## gas-phase reaction BH2I → BHI + H
a collision-limit estimate on CCSD(T)//PBE0-D3(BJ) with Lindemann falloff results
remark: not checked against measurements
log10 of the upper-bound rate coefficient in s⁻¹ (300 °C, 100 Pa N2 buffer gas): -27.2